According to vdW-DF2, TaTi7Si8 (Pmmm) has a theoretical E_gap of 0.00 eV.